Calculated properties

We ran HSE06 ΔSCF on r²SCAN+rVV10 geometries on a surface Zr atom (bonded to 5 O, and to 2 F of the adsorbate; 0.8 Å below the adsorbate-free surface's top heavy atom) beside reacted ClF3 (split into ClF (on O and Zr) and 2 × F (on Zr)) on clean monoclinic ZrO2(-111) surface (0.75 nm⁻² coverage) (remark: its lab check passed, but had no case like this; other products may be lower; less sure for a transition metal in a compound) and found that its zirconium 3d5/2 core-electron binding energy shift (ΔCEBE) from the same level in the substrate is 0.24 eV.

We ran r²SCAN on r²SCAN+rVV10 geometries on a surface Mo atom (bonded to O and 10 Mo, and to C of the adsorbate; 1.0 Å below the adsorbate-free surface's top heavy atom) beside reacted ZnEt2 (split into C2H5Zn (on Mo) and C2H5 (on Mo)) on half-monolayer (2×1) phase of O in triply coordinated sites on Mo(110) (0.89 nm⁻² coverage) (remark: other products may be lower) and found that its ground-state q_Bader(Mo) is 0.60 e and its Bader charge of Mo with the core hole (hole charge included) is 0.14 e.

When the gas-phase electron-impact dissociative ionization B(SH)3 + e⁻ → SH⁺ + B(SH)2 + 2e⁻ is calculated with r²SCAN-D4//ωB97X-D3(BJ) (remark: not checked against measurements), the thermochemical threshold at 0 K is 14.46 eV.

We ran HSE06 on r²SCAN geometries on a Ga atom (bonded to 5 O at 1.85 to 2.22 Å) in non-crystalline In–Ga–Zn oxide with [In]:[Ga]:[Zn] = 2:2:1 (defect-free quenched configuration #5) (remark: such values missed their lab check; a learned potential made the glass) and found that its ⁷¹Ga quadrupole coupling constant (C_Q) is -12.4 MHz.

We ran DFT (r2SCAN) on 1/2[1-10](111) slip in aluminum antimonide (AlSb) (space group F-43m, No. 216) (glide-set slip) and found that its slip vector magnitude is 4.368 angstrom.

We ran r²SCAN + Boltzmann transport on Al-terminated θ-CuAl2(110) under a thin melt-quenched SiC layer (layer of 44 atoms per nm², mean of 2 samples, cut with its top layer 1.35 Å above the next (Al) layer, termination variant 1, 163 Å² surface cell) (remark: this method missed its lab check on pure metals; a learned potential made the layer) and found that its diffuse scattering fraction 1 - p (0 for specular scattering) is 0.876, its direction-averaged (ρ − ρ_bulk)·d per surface of a thick film is 11.47 μΩ cm nm, its excess resistivity × film thickness per surface, thick-film limit, for current flow along [001] is 10.20 μΩ cm nm and its excess resistivity × film thickness per surface, thick-film limit, for current flow along [1-10] is 12.75 μΩ cm nm.

We ran r²SCAN+rVV10 on cation-anion co-doped Hf0.5Zr0.5O2 (V on 6.25% of metal sites, N on 3.12% of anion sites) in the antipolar orthorhombic Pbca phase (fully relaxed Hf15Zr15V2O62N2 supercell, one special quasi-random structure) (remark: not checked against measurements) and found that its theoretical band gap (counting any defect levels) is 2.52 eV.

When the As_2O≡Ga• defect near the interface of Al2O3 on cation-ended In0.5Ga0.5As(001) (0.5 Å into the In0.5Ga0.5As from interface 2, the lower cation-terminated (001) face of In0.5Ga0.5As against Al2O3, total charge 0, reaction: Ga-H → H in one of that atom's back bonds) is calculated with DFT (r2SCAN) (remark: one path at one site in one model; the bonds that change differ from those named; not checked against measurements), the activation energy of the forward reaction is 1.59 eV, the reverse activation energy is 0.91 eV and the ΔE = E_final − E_initial is 0.68 eV.

When HfBr4 adsorbed on OH-terminated amorphous Al2O3 (7.2 OH nm⁻²) (non-dissociative adsorption, θ = 0.90 nm⁻²) is calculated with RPBE-D3//r²SCAN+rVV10 (remark: not checked against measurements; one small patch, and a learned potential made the glass; the surface is metastable, as it has a lower form; a bond of the surface opens), the adsorption energy E_ads (negative = exothermic) is -1.83 eV.

When interstitial O2 in a-InGaZnO with In:Ga:Zn = 2:1:3 (void-adjacent site where it sits as triplet O2 in charge state 0, neither O bonded to a metal) is calculated with DFT (r2SCAN) (remark: a learned potential made the glass; not checked against measurements, and a related check on crystals missed; one site in one model; in a larger cell the conduction band may take its electrons), the effective correlation energy U is -0.46 eV.

When a layer of atomic O on the Ni-terminated δ-Ni2Si(100) surface (axes b < a < c, 5.7 O atoms/nm²) is calculated with rev-vdW-DF2 (remark: this method missed its lab check on pure metals; the clean slab may be magnetic; metastable, as a structure with a displaced host atom lies lower), the mean adsorption energy per O atom (O taken from gaseous H2O minus H2, negative if exothermic) is -0.18 eV.

When an unsupported (100) nanosheet comprising 6 cationic layers of m-Hf0.5Zr0.5O2 (P21/c) (alternate-plane Hf/Zr ordering, N-for-O substitution at 1 × (2 for 3) per 27 Å² of each face) is calculated with HSE06 on r²SCAN+rVV10 geometries (remark: not checked against measurements; the k-mesh can miss a band edge), the electron affinity from the bulk CBM, averaged over both surfaces is 1.19 eV.

We ran DFT (r2SCAN) on H_i–F_i in bixbyite In2O3 (space group Ia-3, No. 206) (charge state 0) (remark: such values missed their lab check) and found that its initial-state shift in O 1s core-electron binding energy (ΔCEBE) from its perfect-crystal value, for a single atom 3.5 Å from the defect center is -0.03 eV, its initial-state shift in O 1s core-electron binding energy (ΔCEBE) from its perfect-crystal value, for a single atom 3.6 Å from the defect center is -0.01 eV, its initial-state shift in O 1s core-electron binding energy (ΔCEBE) from its perfect-crystal value, for a single atom 3.7 Å from the defect center is 0.09 eV, its initial-state shift in O 1s core-electron binding energy (ΔCEBE) from its perfect-crystal value, for a single atom 3.9 Å from the defect center is -0.29 eV and its initial-state shift in O 1s core-electron binding energy (ΔCEBE) from its perfect-crystal value, for a single atom 4.9 Å from the defect center is 0.23 eV.

We ran PBEsol on r²SCAN+rVV10 geometries on a (001) superlattice of anatase TiO2 and HfO2 (3 and 1 cation planes in turn, stress-free, space group C2, the ideal anatase cell's axes a ≤ b) (remark: not checked against measurements; its symmetry isn't settled) and found that its mean Ti Born charge Z* parallel to a is 6.46 e, its average Z*bb(Ti) is 6.46 e, its ⟨Z*cc⟩ of Ti is 5.28 e, its mean Hf Born charge Z* parallel to a is 5.10 e, its average Z*bb(Hf) is 5.10 e and its ⟨Z*cc⟩ of Hf is 5.89 e.

When monoclinic (P21/c) ZrO2 with Ge on 12.5% of the cation sites, with the dopants filling adjacent cation planes in turn, normal to the polar phase's a axis (stress-free, Zr28Ge4O64 cell) is calculated with DFT-PBEsol (remark: not checked against measurements), the E − E_Pca2_1 is -33.9 meV per formula unit.

When an O atom (bonded to 2 In and 1 Zn; 3.24 Å from the defect) at interstitial H (charge -1; as H on metal; nearest metals Ga at 1.6 Å, Zn at 2.9 Å, Ga at 3.2 Å, In at 3.2 Å and Ga at 3.3 Å) in amorphous InGaZnO4 is calculated with HSE06 on r²SCAN geometries (remark: such values missed their lab check; a learned potential made the glass; usually not the lowest form at this charge), the ¹⁷O C_Q is 5.89 MHz.

When Σ3 (111)[1-10] symmetric tilt grain boundary of CsCl-structured RuAl with substitutional Cu on Al sites (3.24 solute atoms/nm²) is calculated with DFT (r2SCAN), the min. Cu-Ru interatomic distance, d_min is 2.64 angstrom, the min. Cu-Al interatomic distance, d_min is 3.08 angstrom, the q_Bader(Cu solute) is 0.09 e and the segregation-induced normal expansion of the grain boundary, relative to the undecorated boundary is -0.02 angstrom.

When gaseous Mn(allyl)2 is calculated with ωB97M(2)//PBE0-D3(BJ) (remark: a ground state's spin is unsure), the energy of the sextet relative to the quartet is 44.1 kJ/mol.

When a Si dangling bond back-bonded to two O atoms and one Si atom near the SiO2/Si0.75Ge0.25(110) interface (Si0.75Ge0.25 strained to Si) (1.4 Å into the amorphous SiO2 from interface 1, total charge 0, reaction: Si-H + HF → Si-F + H2) is calculated with r²SCAN + harmonic transition-state theory (remark: one path at one site in one model; only H's modes are counted; no tunnelling; not checked against measurements), the forward H/D kinetic isotope effect at 125 °C is 3.6 and the forward H/D kinetic isotope effect at 400 °C is 2.4.

When polar orthorhombic (Pca21) ZrO2 with Sc on 6.25% of the cation sites and compensating vacancies on 1.56% of the O sites (stress-free, one quasi-random Zr30Sc2O63 cell, lowest unconstrained path found for polarization reversal in 32 formula units) is calculated with DFT (LDA) (remark: not checked against measurements; its saddle is one of uniform reversal), the energy barrier for polarization reversal is 22.7 meV per formula unit.

We ran LAK on r²SCAN geometries on a Zn atom (neighbours O at 1.95, 1.99, 2.03 and 2.05 Å; nearest metal In at 3.02 Å; 2.24 Å from the defect) at interstitial H (charge +1; as a hydroxyl; nearest metals Zn at 2.2 Å, Zn at 2.5 Å, In at 2.6 Å, In at 2.7 Å and Ga at 2.9 Å) in amorphous In-Ga-Zn oxide (In:Ga:Zn = 5:1:6) (remark: such values missed their lab check; a learned potential made the glass) and found that its C_Q (e²qQ/h) of ⁶⁷Zn is 23.8 MHz and its quadrupolar asymmetry parameter ηQ is 0.68.

When thiophene adsorbed on Ru(0001) (clean surface) (surface cell area 1.01 nm²) is calculated with transition-state theory on rev-vdW-DF2//r²SCAN+rVV10 (remark: this method missed its lab check on desorption), the Arrhenius activation energy of molecular desorption at 250 °C is 2.57 eV, the log10 of the molecular desorption rate constant in s⁻¹ at 150 °C is -12.4, the log10 of the molecular desorption rate constant in s⁻¹ at 250 °C is -6.5, the log10 of the molecular desorption rate constant in s⁻¹ at 350 °C is -2.5 and the log10 of the molecular desorption rate constant in s⁻¹ at 450 °C is 0.3.

When an unsupported (-111) nanosheet comprising 5 cationic layers of m-HfO2 (P21/c) (under -3% biaxial strain, clean surfaces) is calculated with one-shot HSE06 on r²SCAN+rVV10 orbitals and geometries (remark: not checked against measurements; the k-mesh can miss a band edge), the energy from the valence band maximum to the vacuum level (average of both surfaces) is 7.92 eV, the χ (mean of both faces) is 2.29 eV and the theoretical band gap (counting any surface states) is 5.63 eV.

When the reaction Al(C2H5)(Cp)* → Al(C2H5)* + (Cp)* on Al/Ni-terminated NiAl(110) is calculated with RPBE//rev-vdW-DF2 (remark: this method puts whole depositions too far uphill), the reaction energy with each species adsorbed separately is 0.07 eV.

When the clean GaN(10-10) surface is calculated with HSE06 ΔSCF on r²SCAN+rVV10 geometries (remark: its lab check passed, but had no case like this), the N 1s core-electron binding energy (CEBE) in the slab interior at ~5 Å depth, referred to vacuum and anchored to one measured line is 401.79 eV.

When the gas-phase ion-pair formation e⁻ + BMe(NMe2)2 → B(NMe2)2⁺ + CH3⁻ + e⁻ is calculated with PBE0-D3(BJ)//ωB97X-D3(BJ) (remark: not checked against measurements), the thermochemical threshold at 0 K is 9.22 eV.

We ran HSE06 on r²SCAN+rVV10 geometries on tetragonal Hf0.5Zr0.5O2:Ti (P42/nmc, Ti at 6.25% of cations) (+1% biaxial strain relative to the polar phase's (001) plane, lowest-energy orientation for this phase, one Hf15Zr15Ti2O64 SQS cell) (remark: the same calculation in r2SCAN+rVV10 missed its lab check; the tetragonal cell is distorted, and is tetragonal only on average) and found that its energy relative to the polar orthorhombic Pca2_1 film is 26.0 meV per formula unit.

When an In atom (bonded to 6 O at 2.11 to 2.54 Å) in amorphous ternary oxide containing indium and zinc in a mole ratio of 1 to 1 (defect-free quenched configuration #1) is calculated with LAK on r²SCAN geometries (remark: such values missed their lab check, which had only other elements; a learned potential made the glass), the C_Q(¹¹⁵In) is 247 MHz.

We ran ωB97M-V//PBE0-D3(BJ) on gaseous Ni(acac)2 (acac: acetylacetonate) (remark: spin-contaminated; a ground state's spin is unsure) and found that its multiplicity of the lowest-energy spin state is 1.

When a Ga atom (bonded to 5 O; 2.38 Å from the defect) at interstitial H (charge -1; as a hydroxyl; nearest metals Zn at 2.3 Å, Ga at 2.4 Å, Zn at 2.7 Å, In at 2.8 Å and Ga at 2.8 Å) in amorphous In-Ga-Zn oxide (In:Ga:Zn = 3:1:2) is calculated with LAK on r²SCAN geometries (remark: such values missed their lab check; a learned potential made the glass; it may ionize in a larger cell; metals trap two of the electrons, and in HSE06 such forms are almost never as stable as charge +1; includes a lasting rearrangement of the glass), the ⁷¹Ga quadrupole coupling constant (C_Q) is -19.9 MHz.

When a free pair of neutral cesium and lanthanum atoms (collision: head-on, energy: CM frame, electronic state: lowest found) is calculated with scalar-relativistic ωB97M-V (remark: not checked against measurements), the r_min at 1 eV is 2.587 angstrom, the r_min at 3 eV is 2.366 angstrom, the r_min at 10 eV is 2.058 angstrom, the r_min at 30 eV is 1.736 angstrom, the r_min at 100 eV is 1.371 angstrom and the r_min at 300 eV is 1.040 angstrom.

We ran ωB97M-V//ωB97X-D3(BJ) on gaseous C2F5 (name: pentafluoroethyl radical) and found that its ΔE for cation relaxation from the neutral equilibrium structure is -1.44 eV and its change in anion energy upon geometry optimization from the neutral structure is -1.07 eV.